First-principles data

[HSE06-D3(BJ)//r2SCAN+rVV10] OH-terminated α-cristobalite SiO2(101) with 4.9 OH nm⁻² as single silanols, reaction Zn-O-H* + SiH(NMe2)3 → Zn-O-SiH(NMe2)2* + HNMe2 (next cycle's ligand exchange; following O-H* + ZnMe2 → O-ZnMe* + CH4 and then O-ZnMe* + H2O → O-Zn(OH)* + CH4; the grafted Zn is bonded to one O and one OH of the surface), 1.63 nm² supercell (remark: not checked against measurements; the reference surface relaxed to a lower form): ΔE from infinitely separated reactants to infinitely separated products = -0.71 eV, reaction energy ΔE at the best site sampled, with reactants and products at infinite separation = -0.95 eV
[rev-vdW-DF2//r2SCAN+rVV10] otherwise H-terminated InN(0001)-(2×2) with N adatoms, reaction SiH3* + H* → SiH4(g) (recombinative desorption) at an adatom and the nearest rest atom (N-SiH3 and In-H), 1.30 nm² surface cell (remark: not checked against measurements; the reference surface relaxed to a lower form): energy change of reaction up to the adsorbed products = 2.52 eV
[r2SCAN+rVV10] monoclinic ZrO2 (001) surface without adsorbates, etch step *OH + *OH → *O + H2O(g) (H2O forming from OH and a neighbouring OH; once the site has reacted with 2 HCl), 1.07 nm² surface cell (remark: not checked against measurements; the initial surface may have a lower form; the product is barely a minimum; the surface is metastable, as it has a lower form): reaction energy, products adsorbed (before desorption) = 1.25 eV
[RPBE//rev-vdW-DF2] reaction Ir(hfac)(CO)2* + O* → Ir(CO)2* + CF3C(O)2CHC(CF3)O* on Ir(100), hfac: hexafluoroacetylacetonate (remark: this method puts whole depositions too far uphill): ΔE of reaction with adsorbates at infinite separation = -0.11 eV